TaSiC2 (P63mc) / DFT (PBE) / density of states within about 0.4 eV of the Fermi level 0.339 states/eV per atom
Sn4Cu2AuCo (P3m1) / DFT (PBE) / density of states within about 0.4 eV of the Fermi level 0.478 states/eV per atom
PdPt3GeSi3 (Pm) / DFT (PBEsol) / density of states within about 0.4 eV of the Fermi level 0.252 states/eV per atom
Ni2PdPtSi2Ge2 (Pm) / SCAN / density of states within about 0.4 eV of the Fermi level 0.250 states/eV per atom
Al2Mg (Cmcm) / DFT (PBE) / density of states within about 0.4 eV of the Fermi level 0.420 states/eV per atom
Cd2SSe (P4/nmm), As on the S site, 1 of 8 replaced / r2SCAN+rVV10 / density of states within about 0.4 eV of the Fermi level 0.251 states/eV per atom
B2 AlSc / DFT (PBE) / density of states within about 0.4 eV of the Fermi level 0.517 states/eV per atom
MoZrSe4 (P-6m2), neutral Zr on the Mo site, 24 atoms/cell / r2SCAN meta-GGA / density of states within about 0.4 eV of the Fermi level 0.381 states/eV per atom